Computed values

Calculations on a substitutional N impurity at the C site neighboring a missing Si atom (NC–VSi) in 4H-SiC (P63mc) (4H polytype, charge 0, spin 3/2, on the hexagonal site of C and the quasi-cubic site of Si, about Cs symmetry, nucleus: C with 4 Si at 1.87 to 1.90 Å, 2.9 Å from the atom with the most spin, mean of 2 alike) with r2SCAN on HSE06 geometries (remark: a state with opposed spins is lower; not HSE06's ground state; in a test radical the isotropic part was over 25% off the all-electron value) yield an A_iso(¹³C) of 7.77 MHz and a dipolar part of the ¹³C hyperfine interaction, (A∥ − A_iso)/2 of 2.00 MHz.